DFT results

Calculations on Co4CuAgAl2 (space group Cmmm) with PBEsol (remark: doubtful: it relaxed to a cell whose proportions differ from the given one's by over 8%) yield an energy of mixing from Co2CuAl and Co2AgAl in the I4/mmm structure of 5.702 meV/atom, a Poisson's ratio (Hill average) of 0.347, a longitudinal speed of sound in a polycrystal of 5.543 km/s, a transverse speed of sound in a polycrystal of 2.681 km/s and an elastic Debye temperature of 392.1 K.